Calculated properties

compound & case & theory & remark & energy of the initial state relative to the neutral site alone and H2 in the gas [eV] & energy of the transition state relative to the neutral site alone and H2 in the gas [eV] & energy of the final state relative to the neutral site alone and H2 in the gas [eV] \\
\hline
a-SiO2/a-InGaZnO4 interface with a nearby oxygen vacancy & 1.6 Å into the amorphous SiO2 from interface 1, total charge 0, reaction: the O vacancy + H2 → 2 H on its cations & hybrid DFT (HSE06) & one path at one site in one model; the bonds that change differ from those named; may include a change elsewhere in the stack; not checked against measurements & 0.01 & 1.85 & -0.35 \\